{"formula": "Bi2LiYZn", "sg": "P3m1, No. 156", "xc": "r²SCAN", "cell volume per atom [Å³ per atom]": 26.6}
{"formula": "Na4O5U", "sg": "I4/m, No. 87", "xc": "PBE", "cell volume per atom [Å³ per atom]": 13.7}